{"compound": "PbSi4C", "space_group": "Imm2", "system": "ε_[010] = -3.6%, uniaxial", "method": "mBEEF", "DOS within ~0.2 eV of EF [states/eV per atom]": 0.237, "strain energy [meV/atom]": 12.37, "applied uniaxial stress (σ > 0 for tension) [GPa]": -5.916}
{"compound": "ScCoIr2B2", "space_group": "Cccm", "system": "-2% biaxial strain in the (010) plane", "method": "r²SCAN", "DOS within ~0.4 eV of EF [states/eV per atom]": 0.393, "strain energy [meV/atom]": 14.34, "average of the two in-plane principal stresses (tension taken as positive) [GPa]": -9.910}
{"compound": "Sr2Sb2O2S3", "space_group": "C2/m", "method": "GGA-PBEsol", "effective mass of electrons [m_e]": 0.36}
{"compound": "Ba3GeS3O2", "space_group": "Cmm2", "method": "HSE", "remark": "doubtful: it includes the strain energy of another functional's geometry", "Ba3GeO5–Ba3GeS5 mixing energy (P-43m endmembers as reference) [meV/atom]": 10.22}